r2SCAN gives the (100) face of HfThSi2O8 in No. 119 (3.4 Å film) a surface energy σ of 1.01 J m⁻². MACE-MPA-0 (machine-learned potential) gives MgCd2ZnTe3Se in No. 1 a ΔE_f of -0.64 eV/atom. LDA predicts that a two-dimensional (2D) nanosheet of Sb2Te3 (antimony telluride) in No. 166 (1 layer) has a CBM effective mass of 0.09 m_e. PBE gives La2AlPt3 in R-3m an average DOS within approximately ±0.4 eV of the Fermi level of 0.622 states/eV per atom.